Simulation summary

| Crystal | System | Theory | Remark | Result |
|---|---|---|---|---|
| interstitial Zn near the interface in model 2 of a-SiO$_{2}$ on a-InGaZnO$_{4}$ | on the a-SiO$_{2}$ side, 0.7 Å from interface 1, bonds to O: 4 at charge +2, 4 at charge 0 | r²SCAN | one site in one model; one charge is only metastable; includes a wider rearrangement of the stack; the same calculation in HSE06 missed its lab check | ε(+2/+1) − E$_{VBM}$, a-InGaZnO$_{4}$ 2.51 eV; ε(+2/0) − E$_{VBM}$, a-InGaZnO$_{4}$ 1.85 eV |
| vacant O site with 2 N occupying 2 adjacent O sites, near the amorphous Al$_{2}$O$_{3}$/amorphous InGaZnO$_{4}$ interface | 0.6 angstroms inside the Al$_{2}$O$_{3}$ (amorphous) from interface 1 | r²SCAN | one site in one model; one charge is only metastable; involves a charge at which two N have bonded as N2 or its anion; the defect moves or rebonds away from this site; includes a wider rearrangement of the stack; an unsure charge correction; the same calculation in HSE06 missed its lab check | ε(+6/+5) − E$_{VBM}$, a-InGaZnO$_{4}$ 3.66 eV |